formula & system & functional & remark & W-C bond length (3 nearest C atoms) [Å] & W-Si bond length (3 nearest Si atoms) [Å] & d(W–C) for the 4th–6th nearest C atoms [Å] & d(W–Si) for the 4th–6th nearest Si atoms [Å] \\
\hline
4H-SiC & interstitial W, 4H polytype, neutral & GGA-PBEsol & from a small supercell, whose images affect the defect strongly & 2.18 & 2.23 & 2.31 & 2.46 \\